O4 Pb1 Zn2 [Imma, No. 74] was studied in r²SCAN, where its mass that the first step gives off as Zn equals 32.5 %.
Pt1 Sr1 Zn4 [P-6m2, No. 187] was studied in r²SCAN, where its mass that the first step gives off as Zn equals 36.0 %.